| compound | system | functional | remark | longitudinal surface stress along the 5.27 Å edge of the surface cell (negative if compressive) [N/m] | diagonal component of the surface stress tensor perpendicular to the 5.27 Å lattice vector (tension taken as positive) [N/m] | shear surface stress along the 5.27 Å cell edge (absolute value) [N/m] |
|---|---|---|---|---|---|---|
| a free-standing (011) film of 8 cation layers cut from polar orthorhombic (Pca21) ZrO2 | polar axis c, 1×2 cell, with 1 × (O²⁻ added on the positive face and O²⁻ taken off on the negative face) per 76 Å² cell | r2SCAN+rVV10 | not checked against measurements | -0.52 | 5.10 | 0.26 |